Calculated properties

HSE06 on r2SCAN geometries gives a Zn atom (bonded to 4 O; 3.55 Å from the defect) at two interstitial H from a split H2 (charge 0; as one H on metal and a hydroxyl; the metals nearest to either H are Zn at 1.6 Å, Zn at 2.4 Å, Zn at 2.4 Å, Zn at 2.5 Å and In at 2.6 Å) in amorphous In-Zn-O with In:Zn = 1:2 (remark: such values missed their lab check; a learned potential made the glass) a ⁶⁷Zn C_Q of 41.9 MHz.
HSE06 on r2SCAN geometries predicts that a Zn atom (with a share of the trapped electrons; neighbours O at 2.02, 2.03 and 2.05 Å; nearest metal Zn at 2.43 Å; 2.4 Å from the defect) at an O vacancy (charge 0; the missing O was bonded to 1 Ga and 3 Zn; nearest metals Zn at 1.5 Å, Ga at 2.2 Å, Zn at 2.4 Å, Zn at 2.6 Å and Ga at 3.1 Å) in amorphous phase of In-Ga-Zn-O with 1:3:6 cation stoichiometry (remark: such values missed their lab check; a learned potential made the glass; it may ionize in a larger cell) has a ⁶⁷Zn C_Q of 16.6 MHz and an EFG asymmetry parameter η of 0.84.
LAK on r2SCAN geometries gives a Zn atom (bonded to 5 O; 2.53 Å from the defect) at interstitial H (charge +1; as a hydroxyl; nearest metals Zn at 2.5 Å, Zn at 2.6 Å, In at 2.8 Å, In at 2.8 Å and In at 3.2 Å) in amorphous In-Ga-Zn oxide (In:Ga:Zn = 2:1:2) (remark: such values missed their lab check; a learned potential made the glass; includes a lasting rearrangement of the glass) a ⁶⁷Zn C_Q of -13.3 MHz.
LAK on r2SCAN geometries predicts that a Zn atom (bonded to 5 O; to 4 O without the defect; 2.52 Å from the defect) at interstitial H (charge +1; as a hydroxyl; nearest metals Zn at 2.4 Å, In at 2.5 Å, Zn at 2.5 Å, In at 2.9 Å and Zn at 3.1 Å) in amorphous In-Zn-O with In:Zn = 2:1 (remark: such values missed their lab check; a learned potential made the glass) has a ⁶⁷Zn C_Q of -26.5 MHz.
DFT (r2SCAN) predicts that a Zn atom (bonded to 4 O; to 5 O without the defect; 2.16 Å from the defect) at an O vacancy (charge 0; the missing O was bonded to 1 In and 3 Zn; nearest metals In at 1.4 Å, Zn at 1.9 Å, Zn at 2.0 Å, Zn at 2.2 Å and Zn at 3.2 Å) in amorphous In-Ga-Zn oxide (In:Ga:Zn = 2:1:3) (remark: such values missed their lab check; a learned potential made the glass) has a ⁶⁷Zn C_Q of -23.9 MHz and an EFG asymmetry parameter η of 0.77.
DFT (r2SCAN) gives a Zn atom (with a share of the trapped electrons; neighbours O at 1.94, 1.99 and 1.99 Å; nearest metal In at 2.58 Å; 2.2 Å from the defect) at an O vacancy with one H 2.7 Å away (charge -1; as H on metal; the missing O was bonded to 1 In and 3 Zn; the metals nearest to the vacant site are In at 1.4 Å, Zn at 2.2 Å, Zn at 2.4 Å, Zn at 3.0 Å and In at 3.2 Å) in amorphous InGaZnO4 (remark: such values missed their lab check; a learned potential made the glass; metals trap two of the electrons, and in HSE06 such forms are almost never as stable as charge +1; includes a lasting rearrangement of the glass) a ⁶⁷Zn C_Q of 10.9 MHz and an EFG asymmetry parameter η of 0.45.
HSE06 on r2SCAN geometries gives a Zn atom (bonded to 4 O; 3.37 Å from the defect) at an O vacancy (charge +2; the missing O was bonded to 2 Ga and 2 Zn; nearest metals Ga at 1.8 Å, Ga at 2.0 Å, Zn at 2.1 Å, Zn at 2.6 Å and Zn at 3.4 Å) in amorphous Ga-Zn oxide (Ga:Zn = 1:1) (remark: such values missed their lab check; a learned potential made the glass; the sign means little, as η is near 1) a ⁶⁷Zn C_Q of -21.0 MHz.
HSE06 on r2SCAN geometries predicts that a Zn atom (bonded to 4 O; 2.71 Å from the defect) at interstitial H (charge -1; as a hydroxyl; nearest metals Zn at 2.5 Å, Zn at 2.6 Å, Ga at 2.6 Å, Zn at 2.7 Å and Zn at 3.0 Å) in amorphous phase of In-Ga-Zn-O with 5:1:6 cation stoichiometry (remark: such values missed their lab check; a learned potential made the glass; it may ionize in a larger cell; metals trap two of the electrons, and in HSE06 such forms are almost never as stable as charge +1; includes a lasting rearrangement of the glass) has a ⁶⁷Zn C_Q of 38.9 MHz.
DFT (r2SCAN) gives a Zn atom (with a share of the trapped electrons; neighbours O at 1.99, 1.99 and 2.00 Å; nearest metal Ga at 2.38 Å; 2.64 Å from the defect) at an O vacancy holding one H (charge -1; as H on metal; the missing O was bonded to 1 Ga and 3 Zn; nearest metals Ga at 1.7 Å, Zn at 1.8 Å, Zn at 2.3 Å, Zn at 2.6 Å and Zn at 3.1 Å) in amorphous Ga-Zn-O with Ga:Zn = 1:5 (remark: such values missed their lab check; a learned potential made the glass; it may ionize in a larger cell; metals trap two of the electrons, and in HSE06 such forms are almost never as stable as charge +1) a ⁶⁷Zn C_Q of -9.7 MHz and an EFG asymmetry parameter η of 0.55.
HSE06 on r2SCAN geometries gives a Zn atom (bonded to 4 O; 3.34 Å from the defect) at an O vacancy holding two H (charge 0; as two H on metals; the missing O was bonded to 2 In and 2 Zn; nearest metals Zn at 2.1 Å, Zn at 2.1 Å, In at 2.2 Å, In at 2.8 Å and Zn at 3.2 Å) in amorphous In-Zn-O with In:Zn = 1:5 (remark: such values missed their lab check; a learned potential made the glass) a ⁶⁷Zn C_Q of 16.6 MHz.
HSE06 on r2SCAN geometries gives a Zn atom (bonded to 4 O; 3.87 Å from the defect) at an O vacancy with one H 2.4 Å away (charge -1; as H on metal; the missing O was bonded to 1 In and 3 Zn; the metals nearest to the vacant site are In at 1.7 Å, Zn at 1.8 Å, Zn at 2.0 Å, Zn at 2.3 Å and In at 3.3 Å) in amorphous In-Zn-O with In:Zn = 1:3 (remark: such values missed their lab check; a learned potential made the glass; it may ionize in a larger cell; metals trap two of the electrons, and in HSE06 such forms are almost never as stable as charge +1) a ⁶⁷Zn C_Q of 15.4 MHz.
DFT (r2SCAN) gives a Zn atom (bonded to 4 O at 1.89 to 2.22 Å) in amorphous phase of In-Ga-Zn-O with 1:4:1 cation stoichiometry (pristine, quenched model 5) (remark: such values missed their lab check; a learned potential made the glass) a ⁶⁷Zn C_Q of 41.8 MHz and an EFG asymmetry parameter η of 0.35.
LAK on r2SCAN geometries gives a Zn atom (bonded to 4 O; 3.44 Å from the defect) at interstitial H (charge -1; as a hydroxyl; nearest metals Ga at 2.3 Å, Zn at 2.4 Å, Ga at 2.6 Å, Ga at 2.7 Å and Zn at 2.8 Å) in amorphous Ga-Zn-O with Ga:Zn = 1:2 (remark: such values missed their lab check; a learned potential made the glass; it may ionize in a larger cell; metals trap two of the electrons, and in HSE06 such forms are almost never as stable as charge +1) a ⁶⁷Zn C_Q of 18.3 MHz.
DFT (r2SCAN) predicts that a Zn atom (bonded to 3 O; to 4 O without the defect; 2.51 Å from the defect) at an O vacancy holding one H (charge -1; as H on metal; the missing O was bonded to 1 In and 3 Zn; nearest metals Zn at 1.7 Å, In at 1.8 Å, Zn at 2.2 Å, Zn at 2.5 Å and Zn at 3.5 Å) in amorphous phase of In-Ga-Zn-O with 1:1:2 cation stoichiometry (remark: such values missed their lab check; a learned potential made the glass; it may ionize in a larger cell; metals trap two of the electrons, and in HSE06 such forms are almost never as stable as charge +1) has a ⁶⁷Zn C_Q of 47.6 MHz and an EFG asymmetry parameter η of 0.38.
HSE06 on r2SCAN geometries gives a Zn atom (bonded to 4 O; 3.94 Å from the defect) at an O vacancy holding two H (charge +2; as one H on metal and a hydroxyl; the missing O was bonded to 3 In; nearest metals In at 1.9 Å, In at 2.3 Å, In at 2.7 Å, Zn at 3.3 Å and Zn at 3.4 Å) in amorphous In-Zn-O with In:Zn = 1:1 (remark: such values missed their lab check; a learned potential made the glass; includes a lasting rearrangement of the glass) a ⁶⁷Zn C_Q of 35.3 MHz.
DFT (r2SCAN) gives a Zn atom (bonded to 4 O; 3.81 Å from the defect) (the higher in coupling of 2 such) at an O vacancy (charge 0; the missing O was bonded to 2 Ga and 1 Zn; nearest metals Ga at 1.5 Å, Ga at 1.6 Å, Zn at 1.9 Å, Ga at 3.5 Å and Zn at 3.5 Å) in amorphous phase of In-Ga-Zn-O with 1:3:2 cation stoichiometry (remark: such values missed their lab check; a learned potential made the glass) a ⁶⁷Zn C_Q of 22.0 MHz and an EFG asymmetry parameter η of 0.71.
LAK on r2SCAN geometries gives a Zn atom (bonded to 5 O; 2.76 Å from the defect) at an O vacancy holding two H (charge +2; as one H on metal and a hydroxyl; the missing O was bonded to 1 In and 2 Ga; nearest metals Ga at 1.9 Å, In at 2.1 Å, Ga at 2.5 Å, In at 3.1 Å and Ga at 3.5 Å) in amorphous In-Ga-Zn oxide (In:Ga:Zn = 2:3:1) (remark: such values missed their lab check; a learned potential made the glass; the sign means little, as η is near 1) a ⁶⁷Zn C_Q of 17.2 MHz.
HSE06 on r2SCAN geometries gives a Zn atom (bonded to 5 O; 3.45 Å from the defect) at interstitial H (charge -1; as H on metal; nearest metals Zn at 1.7 Å, In at 2.0 Å, Zn at 2.8 Å, In at 3.3 Å and Zn at 3.4 Å) in amorphous phase of In-Ga-Zn-O with 1:1:4 cation stoichiometry (remark: such values missed their lab check; a learned potential made the glass; usually not the lowest form at this charge) a ⁶⁷Zn C_Q of -19.0 MHz.
LAK on r2SCAN geometries predicts that a Zn atom (bonded to 4 O; 2.51 Å from the defect) at interstitial H (charge -1; as a hydroxyl; nearest metals Zn at 2.4 Å, Zn at 2.5 Å, In at 2.7 Å, In at 3.0 Å and Zn at 3.1 Å) in amorphous phase of In-Ga-Zn-O with 5:1:3 cation stoichiometry (remark: such values missed their lab check; a learned potential made the glass; it may ionize in a larger cell; metals trap two of the electrons, and in HSE06 such forms are almost never as stable as charge +1) has a ⁶⁷Zn C_Q of 26.2 MHz.
HSE06 on r2SCAN geometries gives a Zn atom (bonded to 4 O; 3.31 Å from the defect) at interstitial H (charge -1; as H on metal; nearest metals In at 1.9 Å, In at 2.0 Å, Zn at 2.3 Å, Zn at 2.8 Å and In at 3.2 Å) in amorphous phase of In-Ga-Zn-O with 3:1:2 cation stoichiometry (remark: such values missed their lab check; a learned potential made the glass; usually not the lowest form at this charge) a ⁶⁷Zn C_Q of 11.1 MHz.
HSE06 on r2SCAN geometries predicts that a Zn atom (bonded to 4 O; 3.32 Å from the defect) at an O vacancy holding two H (charge +2; as one H on metal and a hydroxyl; the missing O was bonded to 3 Ga; nearest metals Ga at 1.8 Å, Ga at 2.0 Å, Ga at 2.2 Å, Ga at 3.1 Å and Zn at 3.6 Å) in amorphous Ga-Zn-O with Ga:Zn = 5:1 (remark: such values missed their lab check; a learned potential made the glass) has a ⁶⁷Zn C_Q of -17.7 MHz.
LAK on r2SCAN geometries gives a Zn atom (bonded to 4 O; 3.93 Å from the defect) at an O vacancy holding two H (charge +2; as one H on metal and a hydroxyl; the missing O was bonded to 2 Ga and 2 Zn; nearest metals Ga at 1.7 Å, Ga at 2.3 Å, Zn at 2.4 Å, Zn at 2.5 Å and Ga at 3.5 Å) in amorphous Ga-Zn-O with Ga:Zn = 2:1 (remark: such values missed their lab check; a learned potential made the glass) a ⁶⁷Zn C_Q of 20.8 MHz.